r2SCAN+rVV10 gives a surface Ir atom (bonded to 9 Ir, and to N of the adsorbate; 0.1 Å above the adsorbate-free surface's top heavy atom) beside reacted SiH2(NEt2)2 (split into C8H20N2Si (on Ir) and 2 × H (on Ir)) on clean Ir(111) surface (adsorbed at a surface density of 0.63 × 10¹⁴ per cm²) (remark: other products may be lower) a smallest bonded Ir–Ir distance of 2.69 Å, an Ir-Ir bond length (max) of 2.81 Å and a distance from surface Ir to the bonded N atom of the adsorbate of 2.27 Å.